Computed values

crystal & space group & system & theory & remark & result \\
\hline
NbN & P-6m2 & Fe migration by the vacancy mechanism, on Nb's site, paired with a vacancy of Nb & RPBE on r2SCAN geometries & not checked against measurements & vacancy–solute binding energy, positive for attraction 0.13 eV \\
Si$_2$Ta & No. 180 & H at a vacancy trap on the Ta sublattice, H with 2 Si and 1 Ta neighbors & DFT-r2SCAN & - & shortest H-Si interatomic distance 1.77 Å; shortest H-Ta interatomic distance 1.87 Å; distance from H to the nearest ideal Ta lattice site (vacant) 1.69 Å \\
isolated Mo adatom at the B-type step (triangular microfacet) on Os(0001) & - & - & transition-state theory on RPBE with r2SCAN+rVV10's prefactor & the same calculation in r2SCAN+rVV10 missed its lab check on barriers & step-edge diffusion hop rate per path along the lower side of the step at 25 °C 0.46 s⁻¹; step-edge diffusion hop rate per path along the lower side of the step at 100 °C 160 s⁻¹; step-edge diffusion hop rate per path along the lower side of the step at 250 °C 130000 s⁻¹; step-edge diffusion hop rate per path along the lower side of the step at 400 °C 5.3e+06 s⁻¹ \\
reaction Cu(iPr-amd)* → Cu(CH3CH(CH2)NC(CH3)NCH(CH3)CH3)* + H* on Al-terminated θ-CuAl2(001) precovered with 2.7 CH3CH(CH2)CH3 per nm² & - & 1.83 nm² cell, iPr-amd: N,N'-diisopropylacetamidinate & optB88-vdW//rev-vdW-DF2 & the same calculation in rev-vdW-DF2 missed its lab check on clean surfaces' barriers; the surface itself rearranges; counts from the reactant's rearranged layer; the search may have missed a lower arrangement of the layer & E$_a$,app (from the gas-phase reactant) -2.87 eV; change in apparent activation energy relative to the clean surface, both measured from the gas phase 0.06 eV \\
C dangling bond with three Si back bonds near the interface of SiO$_2$ on 4H-SiC{0001} polar faces & - & 0.8 Å into the 4H-SiC from interface 2, the C face, (000-1), of 4H-SiC against SiO2, total charge 0, reaction: C-H + HCl → C-Cl + H2 & HISS & one path at one site in one model; the products have a lower arrangement; not checked against measurements & energy of the final state with respect to the neutral passivated site alone and a free HCl molecule 5.19 eV \\
reaction W((CH3)3CN)2(N(CH3)2)2(g) + 9 H2(g) → W(s) + 2 N2(g) + 12 CH4(g) & - & - & optB88-vdW//rev-vdW-DF2 & this method missed its lab check, putting depositions too far uphill & reaction energy (electronic) -6.59 eV; free energy change of the reaction at 200 °C, 1 bar of each gas -9.14 eV; free energy change of the reaction at 300 °C, 1 bar of each gas -9.82 eV; free energy change of the reaction at 400 °C, 1 bar of each gas -10.46 eV \\
monoclinic HfO$_2$ & - & Mg$_{Hf}$–Sc$_{Hf}$, spin-1/2 center with charge 0 and roughly C1 symmetry & r2SCAN on HSE06 geometries & - & integrated spin density summed over all Hf sites -0.01 electrons; integrated spin density summed over all Mg sites 0.00 electrons; integrated spin density summed over all O sites 1.02 electrons; integrated spin density summed over all Sc sites -0.01 electrons \\
OH-terminated amorphous InGaZnO$_4$ (6.9 OH nm⁻²) & - & band of the antisymmetric C-H stretch of CH3 bonded to Al (4 modes per cell) at the reacting site before the step O-H* + O-AlMe2* → (O)2AlMe* + CH4 (earlier: AlMe3 monomer binds at O-H and loses Me as CH4), A$_{cell}$ = 1.2 nm² & r2SCAN+rVV10 & one small patch, and a learned potential made the glass; noisy force constants & interatomic force constant along the bond axis, from the Cartesian Hessian 29.3 eV/Å² \\
the reactant complex of the gas-phase protolysis BCl3 + CH3C(O)OH → BCl2OC(CH3)(O) + HCl & - & singlet & r2SCAN-D4//ωB97X-D3(BJ) & not checked against measurements & enthalpy change from the free reactants at 298 K -58.6 kJ/mol \\
gas-phase ligand exchange NbH3Cp2 + Al(CH3)3 → NbH3(CH3)Cp + Al(CH3)2Cp & - & - & PW6B95-D3(BJ)//ωB97X-D3(BJ) & not checked against measurements & enthalpy of reaction at 298 K 215.4 kJ/mol \\
a free-standing (110) film of 4 cation layers cut from rutile (P42/mnm) SnO2 & - & 2×1 cell, with 2 HF taken up on each face per 43 Å² cell & PBEsol on r2SCAN+rVV10 geometries & not checked against measurements & surface formation energy (mean of both faces, relative to the crystal and free HF at 0 K) -0.26 J m-2; 0 K formation energy E$_f$ relative to bulk rutile (P42/mnm) and HF(g) -86.7 meV per cation; E$_{ads}$ per HF on the clean slab (negative if exothermic) -1.871 eV \\
rhombohedral AlLaO$_3$ & No. 167 & Ca$_{La}$–V$_{O}$, ground-state structure at each charge state q & DFT-HSE06 & not checked against measurements & trap level E$_t$ − E$_v$ (+1/0) 3.81 eV \\